La₂Y₂BiSb (No. 74) was studied in DFT (r2SCAN), where its average bond length from Sb to its 9 closest atoms equals 3.348 Å. Within DFT (r2SCAN), ordered Hf₂Sb₀.₅As₀.₅ (No. 63) is found to have an average bond length from Sb to its 9 closest atoms of 2.906 Å. Within DFT (r2SCAN), Ca₆Sc₂N₂BiSb₃ (No. 5) is found to have an average bond length from Sb to its 9 closest atoms of 3.244 Å and an average bond length from Bi to its 9 closest atoms of 3.260 Å.